Simulation summary

formula & case & theory & remark & Ru 3d5/2 BE (vs. E$_F$, one-point calibration to experiment) [eV] & Ru 3d5/2 BE shift from the substrate signal [eV] \\
\hline
Ru(0001)-p(2×2)-O (θ = 1/4, hcp sites) & surface Ru atom (bonded to 9 Ru, and to O of the adsorbate; 1.2 Å below the adsorbate-free surface's top heavy atom; one of 2 alike) beside reacted MoO2Cl2 (split into ClMoO2 (on O and Ru) and Cl (on Ru)), surface concentration Γ = 0.99 nm⁻² & PBEsol ΔSCF on r2SCAN+rVV10 geometries & its lab check passed, but had no case like this; other products may be lower & 279.94 & -0.05 \\